When Bi substituting for Se in Se [P3121] (under -2.25% of biaxial strain in the (0001) plane, 1 in 27) is calculated with DFT (r2SCAN), the substitution energy is 0.09 eV.
We ran DFT (r2SCAN) on Br substituting for Se (next to 1 Hg and 3 Mg) in HgMgSe2 [P63mc] (1 in 16) and found that its substitution energy is 0.37 eV.
We ran DFT (r2SCAN) on In substituting for Si (site 1 of 2) in HfTiSi2C4 [P3m1] (1 in 8) (remark: doubtful: it includes the strain energy of another functional's geometry) and found that its substitution energy is 2.74 eV.
When Cd_Ga (site 3 of 4) in Li2Ga2AlGe [P1, triclinic] (1 out of 8) is calculated with PET-OMAD-S (machine-learned potential), the substitution energy is 0.47 eV.